DFT results

When a neutral Y vacancy in YAuBi2 (C2/m) (32-atom cell) is calculated with DFT-HSE06, the density of electronic states g(E) within roughly 0.4 eV on either side of the Fermi level is 0.396 states/eV per atom.

We ran EAM (force field) on the (100) surface of tetragonal MoCo₃Ni₄ (I4/mmm) (film 6.9 angstroms in thickness) and found that its γ_surf is 1.9 J/m².

When trigonal YScIr (P31m) is calculated with DFT-PBEsol, the density of electronic states g(E) within roughly 0.4 eV on either side of the Fermi level is 1.020 states/eV per atom.

When a neutral vanadium vacancy defect (Va_{V}) (site 3 of 3) in triclinic TiNb₂V₃N₆ (P1) (calculated in a cell of 36 atoms) is calculated with DFT-PBEsol, the density of electronic states g(E) within roughly 0.4 eV on either side of the Fermi level is 0.534 states/eV per atom, the spin polarization near the Fermi level is 0.57 %, the total magnetization of the cell is 0.528 μB and the largest local magnetic moment (spin contribution) is 0.251 μB.

We ran MACE-MPA-0 (machine-learned potential) on an arsenic substitutional on sulfur (As_{S}) (next to 4 Zn) in trigonal MgZn₂S₃ (P31m) (1/18 substitution) and found that its substitution energy E_sub is 2.1 eV.

We ran DFT-HSE06 on K5AuO2Te (P4/mmm) and found that its E_f is -1.1 eV atom⁻¹.

We ran rVV10 on an erbium substitutional on zirconium (Er_{Zr}) in monoclinic ZrTiSe₄ (P2/m) (1/4 substitution) and found that its density of electronic states g(E) within roughly 0.4 eV on either side of the Fermi level is 0.344 states/eV per atom, its spin polarization near the Fermi level is -25.46 %, its total magnetization of the cell is 2.814 μB and its largest local magnetic moment (spin contribution) is 2.757 μB.

When a two-dimensional crystal of monoclinic ZrSnS₄ (C2/m) (1L) is calculated with TASK, the EA is 5.0 eV.